DFT results

Compound  Space group  Case  Method  Remark  E_surf [J/m²]
AsTeSe4  C2/m  (001) surface  r2SCAN+rVV10  -  0.25
HgGa4As4S  I-4  (101) surface  r2SCAN+rVV10  may be polar  0.83
Mg3ZnO4  Pmn21  (120) surface  r²SCAN  -  1.42
BaSrMo2O6  Fm-3m  (211) surface  r²SCAN  -  1.44
Ru2B3(11-28) slab  P6_3/mmc, no. 194  -  r²SCAN  -  3.06
Rh12Sr2As7(12-31) slab  P-6, no. 174  -  r²SCAN  -  1.21
ZnSiBi2(0 0 1) slab  P-4m2, no. 115  -  r2SCAN+rVV10  -  0.44
Nb2TaB2(1 0 1) slab  P4/mbm, no. 127  -  r²SCAN  -  3.50
Ta8Os  I4/mmm  (101) surface  r2SCAN+rVV10  -  3.36
ZrIr2Si(0 0 1) slab  Pnma, no. 62  -  r²SCAN  -  2.23
CaTi2SnO6  Amm2  (100) surface  r2SCAN+rVV10  -  1.14
Au5Cu4(3 0 1) slab  I4/mmm, no. 139  -  r²SCAN  -  1.07
GaS(0001) slab  R3m, no. 160  -  r2SCAN+D4  -  0.13
YCsTe4(1 1 2) slab  P4/nbm, no. 125  -  r2SCAN+rVV10  may be polar  0.45
MgCu2SiSeS3(0 0 1) slab  Cm, no. 8  -  r2SCAN+rVV10  -  0.55
LuCu4Al8  I4/mmm  (100) surface  r²SCAN  -  1.09
Ti2CdO5(0 2 3) slab  Cmcm, no. 63  -  r²SCAN  -  0.77
BiIn2Mg(0 0 1) slab  P4/mmm, no. 123  -  r2SCAN+rVV10  -  0.44
Zr2CO(2 4 -1) slab  C2/c, no. 15  -  r²SCAN  -  1.60
Ca2Rh12Sb7  P-6  (21-31) surface  r²SCAN  -  1.33
SnNiZr10Sb4(1 1 2) slab  I422, no. 97  nonmagnetic calculation  r²SCAN  -  1.59
Ca2HgCdS4  I-42m  (110) surface  r2SCAN+rVV10  -  0.56
V2N(01-11) slab  P-3m1, no. 164  -  r²SCAN  -  2.02
Ta3VO8  Cm  (010) surface  r²SCAN  -  0.98
Ba3Ge2B6O16  P-1  (110) surface  r²SCAN  may be polar  0.82
Co3FeGe(01-15) slab  R3m, no. 160  -  r²SCAN  -  1.90
A15 IrV3(1 0 0) slab  -  -  r²SCAN  -  3.17
HfZnN2(1 1 0) slab  Pna2_1, no. 33  -  r²SCAN  -  1.68
Sn4Mn6YGe2(0001) slab  P6/mmm, no. 191  -  r²SCAN  -  0.83
orthorhombic perovskite ScYO3(1 2 1) slab  -  -  r²SCAN  -  1.35
Ag2BeSiTe4  I-4  (102) surface  r2SCAN+rVV10  -  0.49
Ag15Sr2Na2(12-32) slab  R-3m, no. 166  -  r²SCAN  -  0.76